Calculated properties

When the (0001) surface of alpha-Sr3(PO4)2 (space group R-3m) is calculated with r²SCAN, the electron affinity (semilocal DFT) is -1.85 eV and the VBM depth below vacuum (semi-local functional) is 4.60 eV.

When SrLaInO4 (space group Pnma) is calculated with r²SCAN, the calculated energy gap is 3.27 eV.

We ran r²SCAN on delta′-Ti2N (remark: −0.46 eV on another face) and found that its difference in adsorption energy (Cl minus OH) at the r2SCAN level is -0.68 eV.

We ran r²SCAN on the (101) surface of ZnIn16Ge7Te32 (space group I-4) and found that its surface formation energy is 0.18 J m-2.